DFT results

At the r²SCAN level, InP (F-43m) with Ge on 3.12% of the P sites (6.1×10²⁰ cm⁻³) (periodic array of neutral dopants, at the undoped r2SCAN+rVV10 lattice) (remark: the same calculation in HSE06 missed its lab check) shows a spin-orbit correction to the optical mass of the rigid-band host at equal hole concentration of 7 %.
At the r²SCAN level, F-43m 3C-SiC with P impurities filling 3.12% of the C sites (N_P = 1.5×10²¹ cm⁻³) (periodic array of neutral dopants, at the undoped r2SCAN lattice) (remark: the same calculation in HSE06 missed its lab check) shows a spin-orbit correction to the optical effective mass m*_opt in a rigid-band model of the pristine host at equal electron density of 0.0 %.
At the r²SCAN level, Si:Al (Fd-3m, [Al] = 2.3×10²⁰ cm⁻³, 0.463% of Si sites) (periodic array of neutral dopants, at the undoped r2SCAN lattice) (remark: the same calculation in HSE06 missed its lab check) shows a spin-orbit correction to the optical mass of the rigid-band host at equal hole concentration of 5 %.
According to r²SCAN, Al-doped SiGe (F-43m, 8.7×10²⁰ cm⁻³, 3.7% of Ge sites substituted) (ordered alloy, periodic array of neutral dopants, at the undoped r2SCAN lattice) (remark: the same calculation in HSE06 missed its lab check) has a spin-orbit correction to the optical mass of the rigid-band host at equal hole concentration of 8 %.
According to r²SCAN, 3C-SiC (F-43m) at a substitutional As doping level of 7.6×10²⁰/cm³ (1.56% of C sites) (periodic array of neutral dopants, at the undoped r2SCAN lattice) (remark: the same calculation in HSE06 missed its lab check) has a spin-orbit correction to the optical effective mass m*_opt in a rigid-band model of the pristine host at equal electron density of 0.0 %.
According to r²SCAN, Ge-doped GaAs (F-43m, 3.4×10²⁰ cm⁻³, 1.56% of Ga sites substituted) (periodic array of neutral dopants, at the undoped r2SCAN lattice) (remark: the same calculation in HSE06 missed its lab check) has a spin-orbit correction to the optical effective mass m*_opt in a rigid-band model of the pristine host at equal electron density of 1 %.
According to r2SCAN on r2SCAN+rVV10 geometries, V-substituted 2H-MoSe2 (P63/mmc, 2% of Mo replaced, N_V = 3.2×10²⁰ cm⁻³) (bulk layered crystal, periodic array of neutral dopants, at the undoped r2SCAN+rVV10 lattice) (remark: the same calculation in HSE06 missed its lab check) has a spin-orbit correction to the optical mass of the rigid-band host at equal hole concentration of -1 %.
According to r²SCAN, C-doped InP (F-43m, 6.1×10²⁰ cm⁻³, 3.12% of P sites substituted) (periodic array of neutral dopants, at the undoped r2SCAN+rVV10 lattice) (remark: the same calculation in HSE06 missed its lab check) has a spin-orbit correction to the optical mass of the rigid-band host at equal hole concentration of 7 %.